Calculations on BaAuZn$_{2}$Pb (I4mm, No. 107) with MACE-MPA-0 (machine-learned potential) yield an energy of formation of -0.4 eV/atom.